DFT results

DFT-r2SCAN gives Ta4NiGa (space group P4/mcc, no. 124) a CIE 1976 lightness of 79, an a* (CIELAB colour) of 0.00, a CIE 1976 b* coordinate of 4 and a chroma C* of 4.
DFT-r2SCAN gives CaRh4P3 (space group P4/mmm) a Re(ε) at 633 nm of 2.4 and an imaginary dielectric function ε2(633 nm) of 20.
DFT-r2SCAN gives Ni2Rh5Ir2 (space group P-1) a minimum Ir–Ir interatomic distance of 2.61 Å, a shortest Ni–Rh distance of 2.61 Å, a shortest Rh–Ir distance of 2.62 Å and a minimum Rh–Rh interatomic distance of 2.65 Å.
DFT-r2SCAN gives Y4In (space group C2/m) an Y 4d PDOS per atom integrated over occupied states of 2.0, a centre of gravity of the occupied Y 4d states with respect to the Fermi energy of -1.04 eV, an In 5s PDOS per atom integrated over occupied states of 1.2, a centre of gravity of the occupied In 5s states with respect to the Fermi energy of -5.60 eV, an In 5p PDOS per atom integrated over occupied states of 2.6 and a centre of gravity of the occupied In 5p states with respect to the Fermi energy of -1.63 eV.
DFT-r2SCAN gives CsCuSc2S4 (space group Cmcm, no. 63) a calculated minimum direct band gap of 1.13 eV.
r²SCAN+U gives chromous oxide (space group Cccm, no. 66) a mh* (∥ c) of 1.7 m_0, a b-axis hole mass mh,b of 2.0 m_0 and a hole effective mass along the a axis of 2.7 m_0.
DFT-r2SCAN gives Ni2TiGe (space group Fm-3m) an average volume of nickel atoms by Bader partitioning of 12.6 Å^3, an average volume of titanium atoms by Bader partitioning of 9.3 Å^3 and an average volume of germanium atoms by Bader partitioning of 15.1 Å^3.
DFT-r2SCAN gives Na2GdTbO4 (space group I-4m2, no. 119) a volume of 14.0 Å^3/atom.
r²SCAN+U gives Eu3MnO6 (space group R-3) a DOS(EF) of 0.83 per eV per atom.
r²SCAN+rVV10 gives ordered Y2BiAs0.5P0.5 (space group P2/m, no. 10) (remark: metallic, and in good metals electrons carry most of the heat) a Pugh's ratio B/G of 1.60, a P-wave velocity VP of 4.45 km s⁻¹, a shear sound velocity of 2.60 km s⁻¹, an average speed of sound of 2.88 km s⁻¹, a TD of 286 K and an amorphous limit of the lattice thermal conductivity of 0.60 W/m-K.
DFT-r2SCAN predicts that Y2Ni3AlGe4 (space group P-4m2, no. 115) has a bulk resistivity times mean free path along the axis where the product is largest of 31.3 ×10⁻¹⁶ Ω m².
r²SCAN+U predicts that CrRhTiO6 (space group P42nm) has an average volume of chromium atoms by Bader partitioning of 7.0 Å^3, an average volume of rhodium atoms by Bader partitioning of 10.6 Å^3, an average volume of titanium atoms by Bader partitioning of 6.8 Å^3 and an average volume of oxygen atoms by Bader partitioning of 11.2 Å^3.
DFT-r2SCAN predicts that CaMg2Ag2Sn2 (space group R-3m, no. 166) has an unscreened Drude ħω_p of 4.07 eV, a lowest of the three principal unscreened plasma energies of 3.61 eV, a ħω of the lowest plasmon of 11.40 eV, a solar absorptance at zero transmittance of 50 %, a luminous transmittance T_lum for a 10 nm thin film of 23 % and a width of the energy range where the principal components of Re ε differ in sign of 0.00 eV.
r²SCAN+U+rVV10 predicts that TlVCl3 (space group P63/mmc, no. 194) has an effective mass of conduction electrons within the a–b plane of 1.9 m_0 and an electron effective mass along c of 0.91 m_0.
DFT-r2SCAN gives Sr2Pd4ZnSn3 (space group P-4m2, no. 115) an average volume of strontium atoms by Bader partitioning of 19.4 Å^3, an average volume of palladium atoms by Bader partitioning of 24.2 Å^3, an average volume of zinc atoms by Bader partitioning of 17.4 Å^3 and an average volume of tin atoms by Bader partitioning of 24.0 Å^3.
DFT-r2SCAN gives Hf4NbN5 (space group I4/m, no. 87) a calculated Eg of 0.00 eV.
r²SCAN+SOC predicts that C34H20CaO8 (space group P-1) has a spin splitting ΔEVB of 0.00 meV, a linear spin-splitting coefficient for holes of 0.00 eV Å, a conduction-band spin splitting of 0.00 meV and a conduction-band spin-splitting coefficient α of 0.00 eV Å.
DFT-r2SCAN gives HfVGa (space group I4/mmm, no. 139) a shear modulus of elasticity of 74.7 GPa, a Young's modulus of 188 GPa, a transverse contraction ratio of 0.26, a density ρ of 9.70 g/cm^3, a modulus of hydrostatic compression of 130 GPa and a universal anisotropy of 2.5.
r²SCAN shifted to the HSE06 gap+SOC gives Tl2BiNpO6 (space group Fm-3m, no. 225) a long-wavelength refractive index of 2.65, an ε_inf of 7.05, a real part of the complex refractive index at 589 nm of 2.41, an E_onset (direct absorption, α = 1/μm) of 1.85 eV, a calculated offset of the absorption onset above the band gap of 0.07 eV and an E_onset (direct absorption, α = 10/μm) of 1.91 eV.
DFT-r2SCAN predicts that Y2Ir3ZnGe4 (space group P-4m2, no. 115) has a CIE 1976 lightness of 73, an a* (CIELAB colour) of 5, a CIE 1976 b* coordinate of 8 and a chroma C* of 10.
DFT-r2SCAN gives Th(AsO4)Cl (space group C2/m, no. 12) an average volume of thorium atoms by Bader partitioning of 17.7 Å^3, an average volume of arsenic atoms by Bader partitioning of 7.8 Å^3, an average volume of oxygen atoms by Bader partitioning of 15.9 Å^3 and an average volume of chlorine atoms by Bader partitioning of 29.8 Å^3.
r²SCAN+rVV10 shifted to the HSE06 gap gives Na3SiTe3 (space group P21/c, no. 14) a n(589 nm) at 59° from the a axis of 2.50, a refractive index (589 nm, 29° from c) of 2.66 and a refractive index along the b axis at 589 nm of 2.67.
DFT-r2SCAN predicts that Ca4PtN (space group C2/c, no. 15) has a bulk resistivity times mean free path along the axis where the product is largest of 79.2 ×10⁻¹⁶ Ω m².
DFT-r2SCAN gives LaScPt2Zn (space group I-4m2, no. 119) a La 5d projected DOS at the Fermi level (states/eV per La atom) of 0.96, a La 4f projected DOS at the Fermi level (states/eV per La atom) of 0.12, a Sc 3d projected DOS at the Fermi level (states/eV per Sc atom) of 1.08, a Pt 5d projected DOS at the Fermi level (states/eV per Pt atom) of 0.17 and a Zn 3d projected DOS at the Fermi level (states/eV per Zn atom) of 0.008.
r²SCAN+rVV10 predicts that Mg4Te3Se (space group P-4m2) has a main component Vzz of the EFG tensor at Se of -6.03 ×10²¹ V/m² and a η of the EFG at Se of 0.00.
DFT-r2SCAN predicts that AuGa5 (space group C2/m, no. 12) has a D(EF) with spin-orbit interaction of 0.31 per eV per atom.
r²SCAN+rVV10 predicts that SrPaBr6 (space group C2/c, no. 15) has an energy above the convex hull of 29 meV atom⁻¹, an E_coh of 4.15 eV per atom, a density ρ of 4.34 g/cm^3 and a spin-orbit-corrected formation energy per atom of -1.931 eV per atom.
DFT-r2SCAN gives La4RhPd3 (space group Pmm2, no. 25) a volume of 25.1 Å^3/atom.
r²SCAN+U gives calcium copper selenite (space group C2/c, no. 15) a paramagnetic Curie temperature θp of -15 K.
DFT-r2SCAN gives ScGa3 (space group P63/mmc) a Sc 3d projected DOS at the Fermi level (states/eV per Sc atom) of 0.51, a Ga 4s projected DOS at the Fermi level (states/eV per Ga atom) of 0.043 and a Ga 4p projected DOS at the Fermi level (states/eV per Ga atom) of 0.18.
DFT-r2SCAN gives barium aluminum oxide (space group P212121, no. 19) a VB1–VB2 splitting of 0.00 eV.
DFT-r2SCAN gives ordered Ta2W0.5Mo0.5 (space group P4/mmm, no. 123) a main component Vzz of the EFG tensor at W of 3.32 ×10²¹ V/m², a η of the EFG at W of 0.00, a main component Vzz of the EFG tensor at Mo of 0.58 ×10²¹ V/m², a η of the EFG at Mo of 0.00, a magnitude of CQ(Mo) of 0.310 MHz and a maximum molybdenum nuclear quadrupole resonance (NQR) frequency of 0.093 MHz.